r²SCAN ΔSCF on r²SCAN+rVV10 geometries run on bare monoclinic HfO2(-111), surface Hf atom (bonded to 5 O, and to O of the adsorbate; 1.1 Å below the adsorbate-free surface's top heavy atom) beside intact adsorbed EtCOOH, coverage 0.76 per nm² (remark: its lab check passed, but had no case like this; at best metastable, as a reacted form is lower; a bond of the surface opens; less sure for a transition metal in a compound) finished: EB(Hf 4f7/2) − EB(substrate Hf 4f7/2) = -0.10 eV, initial-state contribution to the Hf 4f7/2 core-level shift relative to the substrate peak = -0.26 eV, final-state contribution to the Hf 4f7/2 core-level shift relative to the substrate peak = 0.16 eV
PBEsol ΔSCF on r²SCAN+rVV10 geometries run on α-Al2O3 (0001) (hydroxylated, bridging OH: 15.3 nm⁻²), Hf atom (in a molecule with no bond to the surface; bonded to O and 11 C) of intact adsorbed Hf(MeCp)2Me(OMe), coverage 0.73 per nm² (remark: not checked against measurements; less sure for a transition metal in a compound) finished: core-level Hf 4f7/2 binding-energy shift (relative to Hf bonded to O and 11 C in gaseous Hf(MeCp)2Me(OMe)) = -0.65 eV
r²SCAN ΔSCF on r²SCAN+rVV10 geometries run on bare hexagonal La2O3(0001), Hf atom (bonded to 3 N and 5 C, and to O of the surface) of intact adsorbed HfCp(NMe2)3, coverage 0.83 per nm² (remark: not checked against measurements; a little less sure, as it converged slowly; less sure for a transition metal in a compound) finished: Hf 4f7/2 BE shift vs. Hf bound to 3 N and 5 C in CpHf(NMe2)3 vapor = 0.05 eV, final-state (screening) part of the Hf 4f7/2 shift (relative to Hf bonded to 3 N and 5 C in gaseous HfCp(NMe2)3) = -1.01 eV
PBEsol ΔSCF on r²SCAN+rVV10 geometries run on clean W(110) surface, Hf atom (bonded to 3 N and C, and to 3 W of the surface) of intact adsorbed HfCp(NMe2)3, coverage 0.88 per nm² (remark: not checked against measurements; partly dissociated, with a bond stretched by over 18%; less sure for a transition metal in a compound) finished: core-level Hf 4f7/2 binding-energy shift (relative to Hf bonded to 3 N and 5 C in gaseous HfCp(NMe2)3, after adding the adsorbate-free surface's work function) = -0.44 eV